First-principles data

- cobalt(II) oxide (CoO) (P63/mmc, no. 194): r2SCAN+U volume magnetization μ0M 0.00 T, E(lowest non-FM order) − E(FM) -62 meV per magnetic atom
- Li4NiFe3O8 (C2/m, no. 12): DFT (r2SCAN) volume magnetization μ0M 0.00 T, E(lowest non-FM order) − E(FM) -17 meV per magnetic atom
- lanthanum vanadite (LaVO3) (Imma, no. 74): r2SCAN+U volume magnetization μ0M 0.00 T, E(lowest non-FM order) − E(FM) -27 meV per magnetic atom
- Fe5O6 (C2/m, no. 12): r2SCAN+U volume magnetization μ0M 0.20 T
- Fe3VO6 (Ima2): r2SCAN+U volume magnetization μ0M 0.00 T, E(lowest non-FM order) − E(FM) -203 meV per magnetic atom
- Cd3Co3Fe2O12 (Ia-3d, no. 230): r2SCAN+U volume magnetization μ0M 0.25 T
- Ba2TaMoO6 (Fm-3m, no. 225): r2SCAN+U volume magnetization μ0M 0.00 T
- Ba2NiRhO6 (Fm-3m): r2SCAN+U volume magnetization μ0M 0.45 T
- YCo4Ni (P6/mmm, no. 191): DFT (r2SCAN) volume magnetization μ0M 0.96 T, Fermi-level spin polarization magnitude 64 %, E(lowest non-FM order) − E(FM) 34.6 meV per magnetic atom
- LiV2O4 (Cm, no. 8): DFT (r2SCAN) volume magnetization μ0M 0.00 T
- iron mononitride (FeN) (F-43m, no. 216): DFT (r2SCAN) volume magnetization μ0M 0.00 T, E(lowest non-FM order) − E(FM) -261 meV per magnetic atom
- Cr3S4 (I41/amd, no. 141): DFT (r2SCAN) volume magnetization μ0M 0.93 T, Fermi-level spin polarization magnitude 100 %, E(lowest non-FM order) − E(FM) 46 meV per magnetic atom